[r2SCAN+U] SrMgCo(PO4)2 (P-1): net magnetic moment = 0.00 μB per atom
[DFT-r2SCAN] Ti8Sb (I4/mmm): net magnetic moment = 0.00 μB per atom
[r2SCAN+U+rVV10] Tl4CrBr6 (P4/mnc): net magnetic moment = 0.00 μB per atom
[r2SCAN+rVV10] UNpBr6 (C2/m): net magnetic moment = 0.00 μB per atom